| Formula | Symmetry | System | Functional | Remark | Lattice thermal conductivity at 300 K (along c) [W/(m K)] |
|---|---|---|---|---|---|
| ZnInGaO$_{4}$ | No. 160 | vacant O lattice site, ordered crystal model, O site in a 1 Ga/3 In coordination shell, defect charge q = +2, N$_{def}$ = 1×10^20 cm^-3, phonon-electron scattering omitted | r2SCAN + T-matrix and Boltzmann transport | this method missed its lab check on dopants that give free carriers; the defect's scattering is probably a little low; the real, disordered material conducts heat much less well; a lower structure may have been missed; this charge state may not be the stable one | 14.9 |